pyrite-type silicon diphosphide (Pa$\bar{3}$) by r2SCAN+D3 => ΔE$_{f}$ -0.19 eV/atom